DFT results

amorphous SiO2 bearing 4.1 OH groups per square nanometer, C atom (in a molecule with no bond to the surface; bonded to 3 H and N; one of 8 alike) of intact adsorbed Sn(NMe2)4, coverage 0.69 per nm² | r²SCAN+rVV10 (remark: one small patch, and a learned potential made the glass; the surface is metastable, as it has a lower form; at best metastable, as a reacted form is lower) | shortest bond length C-H 1.09 Å | longest bond length C-H 1.10 Å | bond length C-N 1.45 Å | height above the adsorbate-free surface's top heavy atom 3.0 Å